Compound & Functional & Maximum phonon frequency ω_max at the Gamma point (no NAC) [1/cm] & Lowest optic-mode frequency ω_opt,min [1/cm] & Root mean square phonon frequency ω_rms [1/cm] \\
\hline
C14 MoBe2 & r²SCAN & 693 & 166 & 444 \\